Within HISS, TiRhCu$_4$ (F-43m, No. 216) (remark: doubtful: the average over energy may be far from the value at the Fermi level itself, and can even change the other way) is found to have a density of states within about 0.4 eV of the Fermi level of 0.491 states/eV per atom.